Calculated properties

compound	space group	theory	result
Pd7ZnSb2As2	I4/mmm	r2SCAN meta-GGA	mean Pd Bader volume 17.7 Å^3; mean Zn Bader volume 11.5 Å^3; mean Sb Bader volume 24.4 Å^3; mean As Bader volume 20.5 Å^3
Pd8Au2Sn	C2/m	r2SCAN meta-GGA	mean Pd Bader volume 15.4 Å^3; mean Au Bader volume 17.4 Å^3; mean Sn Bader volume 14.9 Å^3
Cr2O5	Pmmn	r²SCAN+U+rVV10	mean Cr Bader volume 7.0 Å^3; mean O Bader volume 14.4 Å^3
Cr4(P4O13)(PO4)(P2O7)	P-1	r²SCAN+U	mean Cr Bader volume 7.5 Å^3; mean P Bader volume 2.8 Å^3; mean O Bader volume 14.8 Å^3